First-principles data

When Al2Ga2NP3 (Pm) (sheared by +1.5% between the [010] and [001] axes) is calculated with PET-OMAD-S (machine-learned potential), the energy relative to the unstrained cell is 0.659 meV/atom and the shear stress is 0.768 GPa.

We ran rev-vdW-DF2 on Mo3W2NbS6Se6 (P-62m) (uniaxial [0001] strain of -3%) and found that its energy relative to the unstrained cell is 3.755 meV/atom and its uniaxial stress, positive in tension is -2.109 GPa.

When SiGe5N8 (Pm) (+1.6% biaxial strain in the (001) plane, other dimensions held) is calculated with PET-OMat-S (machine-learned potential), the energy relative to the unstrained cell is 8.263 meV/atom and the mean in-plane stress, positive in tension is 6.486 GPa.

When Mg2Cd2SSeTe2 (Pmm2) (+1% biaxial strain in the (001) plane) is calculated with PET-OMat-S (machine-learned potential), the energy relative to the unstrained cell is 0.799 meV/atom and the mean in-plane stress, positive in tension is 0.415 GPa.

We ran PBE on SrBiO2I (Cmcm) (-0.5% biaxial strain in the (010) plane) and found that its energy relative to the unstrained cell is 0.401 meV/atom and its mean in-plane stress, positive in tension is -0.538 GPa.

We ran LDA on AlIn2AsSb2 (P3m1) ((0001)-plane biaxial strain: +1%) and found that its energy relative to the unstrained cell is 2.051 meV/atom and its mean in-plane stress, positive in tension is 1.082 GPa.

We ran PET-OMat-S (machine-learned potential) on PtFeGd (Imma) ((001)-plane biaxial strain: +1.2%) and found that its energy relative to the unstrained cell is 2.812 meV/atom and its mean in-plane stress, positive in tension is 2.051 GPa.

We ran PBEsol on NiCoPt6Si8 (Cm) (+3% (001) biaxial strain, out-of-plane dimension fixed) (remark: doubtful) and found that its energy relative to the unstrained cell is 31.93 meV/atom.